We ran DFT-PBEsol on a 5-atom Re cluster on monolayer WS2 (lowest form found, unreacted with the surface) (remark: the same calculation in r2SCAN+rVV10 missed its lab check; rests on an intact structure that is metastable against reacting with the surface) and found that its energy to split into adsorbed clusters of 3 and 2 atoms is 5.79 eV.